DFT results

When a cadmium dopant on a bismuth site (Cd(Bi)) (site 3 of 4) in Ta2Bi4O11 (#2) (on 1 of 8 sublattice sites) is calculated with optB88-vdW (remark: doubtful: it includes the strain energy of another functional's geometry), the substitutional energy is 0.8 eV.

When In2TaTi3 (#123) is calculated with PET-OMat-S (machine-learned potential), the E_f is -0.1 eV atom⁻¹.

We ran GGA-PBEsol on TiZr4Hf3N8 (#156) and found that its E_f is -1.8 eV atom⁻¹.

We ran GGA-PBEsol on a neutral Ga vacancy (next to 2 P and 2 Sb) in Ga2Al2P3Sb (Amm2) (32-atom cell, from the pure elements) and found that its E_form is 1.9 eV.

We ran PET-OMat-S (machine-learned potential) on a Rh6VTi5(010) slab (#71) (slab thickness = 10.3 Å) and found that its E_surf is 2.4 J m-2.

We ran r²SCAN on W4Ta3N7 (#187) and found that its lattice parameter along the a axis is 2.895 Å and its lattice constant c is 20.12 Å.

We ran vdW-DF2 on the neutral oxygen self-interstitial (O(i)) in Zn5MgO6 (#115) (periodic cell with 48 atoms) and found that its theoretical largest gap near EF is 1.248 eV and its theoretical energy separation between the highest filled and lowest empty states is 1.248 eV.

When BiBaK (#194) is calculated with PET-MAD-S 1.6 (machine-learned potential), the E_f is -1.0 eV atom⁻¹.

When a neutral vacant chlorine site (Va(Cl)) in Ca2NCl (#194) (periodic cell with 32 atoms) is calculated with DD-RSH-CAM, the theoretical energy separation between the highest filled and lowest empty states is 1.496 eV, the net spin magnetic moment per cell is 1 Bohr magnetons and the largest on-site spin moment is 0.014 Bohr magnetons.

We ran r²SCAN on a tantalum dopant on a zirconium site (Ta(Zr)) (4-fold site) in GaZr4C2 (#63) (on 1 of 24 sublattice sites) and found that its electronic density of states near the Fermi level (within about 0.4 eV) is 0.462 states/eV per atom.

When an ordered Ta0.1Nb0.9(101) slab (#123) (slab thickness = 6.4 Å) is calculated with r²SCAN, the electronic density of states near the Fermi level (within about 0.2 eV) is 1.171 states/eV per atom.

When Al2GaScN4 (#65) is calculated with r²SCAN, the lattice parameter along the a axis is 5.956 Å, the unit-cell parameter b is 8.425 Å and the lattice constant c is 3.002 Å.